Q: What does r2SCAN+D3(BJ) give for the point defect Vac_Cl× (2-fold site) in AgCs₂Cl₇ (C2/m) (30 atoms per supercell)?
A: The theoretical widest gap near the Fermi level is 1.423 eV and the theoretical gap between filled and empty levels is 0.443 eV.

Task: estimate the HSE06 result for the point defect Sb_Si (next to 3 Ge and 1 Si) in SiGe (Amm2) (doped with 25% antimony and biaxially strained by +1.5% in the (101̄0) plane).
Answer: theoretical widest gap near the Fermi level 0.472 eV and theoretical gap between filled and empty levels 0.000 eV
Measurements on Si0.5Ge0.5 (alloy, amorphous) find an optical gap of 1.43 eV (film, hydrogenated a-Si,Ge:H, about 50 at.% Ge, magnetron sputtered, Tauc plot).